Calculated properties

r2SCAN with HSE06 band edges gives a chromium dopant on a gallium site in Ga2O3 (Pbcn) a triple donor level (3+/2+) above E_v of 0.80 eV, a triple donor level (3+/2+) below E_c of 3.50 eV, a double donor level (2+/+) above E_v of 1.28 eV, a double donor level (2+/+) below E_c of 3.01 eV, a donor level (+/0) above E_v of 1.90 eV and a donor level (+/0) below E_c of 2.39 eV.
r2SCAN with HSE06 band edges predicts that a fluorine dopant on a sulfur site in wurtzite-stannite Cu2ZnGeS4 (Pmn2_1) (Wyckoff position 2a at (0, 0.34, 0.87), chemical potentials most favourable to the defect) has a ΔE_f(q = +1) with the Fermi energy at the VBM of 0.75 eV and a ΔE_f(q = -1) with the Fermi energy at the VBM of 2.46 eV.
r2SCAN+rVV10 gives the (001) facet of C2H3KS3 (P2_1/c) (terminated by H over S) a perpendicular relaxation of the outermost hydrogen atoms away from the slab's central plane of -0.11 Å.
r2SCAN+rVV10 gives the (001) surface of KNbPdTe3 (P21/m) (ending in Te over Te and Nb) a surface formation energy of 0.39 J/m².
r2SCAN with HSE06 band edges predicts that a vacant nitrogen site in orthorhombic MgSiN2 (Pna2_1) (at (0.11, 0.16, 0.42), Wyckoff 4a) has a triple donor level (3+/2+) above E_v of 0.60 eV, a triple donor level (3+/2+) below E_c of 4.93 eV, a double donor level (2+/+) above E_v of 0.92 eV, a double donor level (2+/+) below E_c of 4.61 eV, a donor level (+/0) above E_v of 3.67 eV and a donor level (+/0) below E_c of 1.86 eV.
r2SCAN+rVV10 with HSE06 band edges gives a nickel dopant on a scandium site in ScSbSe3 (P2_1/m) (under the most favorable growth conditions for the defect) (remark: further charges may be stable) a ΔE_f(q = -1) with the Fermi energy at the VBM of 0.65 eV, a ΔE_f(q = -2) with the Fermi energy at the VBM of 1.61 eV and a ΔE_f(q = -3) with the Fermi energy at the VBM of 2.20 eV.
r2SCAN predicts that the (20-1) surface of Rb2WO4 (C2/m) (ending in Rb over O) has an isotropic surface stress f (tensile positive) of 0.2 N/m.
r2SCAN with HSE06 band edges predicts that a copper dopant on a magnesium site in MgSO4 (Cmcm) has a number of unpaired electrons in the +1 charge state of 2, a number of unpaired electrons in the 0 charge state of 1 and a number of unpaired electrons in the -1 charge state of 0.00.
r2SCAN gives the (31-2) facet of Sc2Zr3C4 (C2/m) (terminated by Sc over Zr3C4) an isotropic surface stress f (tensile positive) of 1.9 N/m.
r2SCAN+rVV10 with HSE06 band edges predicts that a vanadium dopant on a magnesium site in MgCdGe2As4 (I-4) (remark: further charges may be stable) has a number of unpaired electrons in the +1 charge state of 2 and a number of unpaired electrons in the 0 charge state of 3.
r2SCAN predicts that Ge on Y's site next to Zr on Y's site in cubic Y2O3 (Ia-3) has a metastable double donor level (2+/+) above E_v of 2.96 eV and a metastable donor level (+/0) above E_v of 2.18 eV.
HSE06 predicts that B on C's site next to a vacancy of Si in 4H-SiC (P63mc) (remark: B_C–v_Si(0) can rearrange into a lower defect; B_C–v_Si can rearrange into a lower defect) has a M_tot (q = 0) of 1 Bohr magnetons.
r2SCAN with HSE06 band edges gives a vacant oxygen site in KPO3 (P2_1/c) (Wyckoff position 4e (0.27, 0.55, 0.03), at the chemical potential limit most favorable to the defect) (remark: further charges may be stable) a midgap formation energy of 0.89 eV.
r2SCAN gives Ba3InRu2O9 (P6_3/mmc) a net magnetization of 0.00 Bohr magnetons per atom.
r2SCAN+rVV10 gives the (100) facet of Ba6BiSe4 (Cmcm) (terminated by Ba6BiSe4 over Ba6BiSe4) a work function Φ of 2.29 eV.
r2SCAN predicts that a randomly substituted solid solution of Ga0.633Ru0.367P (F-43m) has an average Ga–P nearest-neighbor distance of 2.37 Å and an average Ru–P nearest-neighbor distance of 2.26 Å.
r2SCAN with HSE06 band edges gives a chlorine dopant on a sulfur site in Ga2S3 (Imm2) (at (0, 0, 0.24), Wyckoff 2a) a number of unpaired electrons in the +1 charge state of 0.00, a number of unpaired electrons in the 0 charge state of 1 and a number of unpaired electrons in the -1 charge state of 0.00.
r2SCAN with HSE06 band edges predicts that a fluorine dopant on an oxygen site in Ba2Ga6O11 (Pnnm) (Wyckoff position 8h (0.18, 0.55, 0.16), at the chemical potential limit most favourable to the defect) has a midgap formation energy of 0.02 eV.
r2SCAN with HSE06 band edges gives a vacant nitrogen site in La3BO3N2 (Pnma) (Wyckoff position 4c at (0.24, 0.25, 0.3)) (remark: further charges may be stable) a number of unpaired electrons in the +3 charge state of 0.00, a number of unpaired electrons in the +2 charge state of 1 and a number of unpaired electrons in the +1 charge state of 0.00.
r2SCAN gives the (10-11) facet of Y2CSe (R-3m) (terminated by half a layer of Se over Y) a perpendicular relaxation of the outermost selenium atoms away from the slab's central plane of 0.22 Å.
r2SCAN+rVV10 predicts that the (10-1) surface of InSb2S4Cl (C2/m) (ending in SCl over Sb, from the bulk band edges) has an electron affinity (EA) of 4.24 eV.
HSE06 gives a lanthanum dopant on a mercury site in Hg2GeO4 (Fddd) a donor level (+/0) above E_v of 2.24 eV and a donor level (+/0) below E_c of 0.04 eV.
r2SCAN predicts that the (010) facet of SrSbF5 (Pbcm) (terminated by 2 F over Sb) has an energy of filled surface states above the top of the valence band of 0.10 eV and an isotropic surface stress f (tensile positive) of 0.2 N/m.
r2SCAN gives a neutral vacant terbium site in TbCd2 (P6/mmm) (Tb-rich limit) an unrelaxed defect formation energy of 2.24 eV and a net magnetic moment change without the 4f contribution of -1.1 Bohr magnetons.